Simulation summary

We ran r2SCAN+rVV10 on the etch step (*O)2SiF2 + FNO(g) → (*O)SiF3 + *ONO (FNO breaking the Si-O back bond; once the site has reacted with 1 HF) on amorphous SiO2 with 4.1 OH per nm² (at the Si that starts bonded to F at 1.57, F at 1.58, O at 1.60 and O at 1.61 Å, whose 1.61 Å bond breaks, 1.45 nm² cell) (remark: one patch of a glass that a learned potential made; one site of one small amorphous model; the surface is metastable, as it has a lower form) and found that its interatomic distance between the newly bonded Si and F atoms in the product is 1.57 Å and its interatomic distance between the newly bonded O and N atoms in the product is 1.58 Å.
When the etch step (*Si)(*SiF)2SiF + HF(g) → (*SiF)2SiF2 + *SiH (HF breaking the Si-Si back bond) on (110) surface of silicon with every outermost atom terminated by a single fluorine atom (1.25 nm² supercell) is calculated with r2SCAN+rVV10, the interatomic distance between the newly bonded Si and F atoms in the product is 1.59 Å and the interatomic distance between the newly bonded Si and H atoms in the product is 1.50 Å.